compound & system & theory & remark & initial-state In 1s core-level shift (CLS) from the mean In binding energy in the defect-free film [eV] & In 1s BE shift (initial state only, same atom, defective minus pristine) [eV] \\
\hline
amorphous InGaZnO4 of low density (5.53 g/cm³) & In atom (with a share of the trapped electrons; neighbours O at 2.07, 2.19 and 2.23 Å; nearest metal In at 2.93 Å; 2.23 Å from the defect) at an O vacancy holding one H (charge -1; as H on metal; the missing O was bonded to 3 In and 1 Ga; nearest metals Ga at 2.0 Å, In at 2.2 Å, In at 2.3 Å, In at 2.7 Å and In at 3.0 Å) & DFT (r2SCAN) & not checked against measurements; a learned potential made the glass; metals trap two of the electrons, and in HSE06 such forms are almost never as stable as charge +1; without the cell's charged background, about 0.2 eV higher per unit of positive charge; with the core hole its sign may differ & 0.50 & 0.35 \\